compound	symmetry	system	functional	remark	formation enthalpy [eV per atom]
MnPt2Pd8	C2/m	spins ferromagnetic	DFT-HSE06	doubtful: it includes the strain energy of another functional's geometry	-0.23